compound & space group & system & method & remark & principal ⁷Li hyperfine value (smallest in size) [MHz] & principal ⁷Li hyperfine value (middle in size) [MHz] & principal ⁷Li hyperfine value (largest in size) [MHz] \\
\hline
wurtzite gallium mononitride & P63mc & Li–Mn complex (Li_Ga–Mn_Ga), charge +1, spin 1/2, about Cs symmetry, nucleus: Li with 3 N at 1.93 to 2.11 Å, part of the defect, 3.01 Å from the atom with the most spin & HSE06 & the ground state is unsure; may not be the lowest state of this charge; may be spin-contaminated & 3.61 & 9.16 & 13.7 \\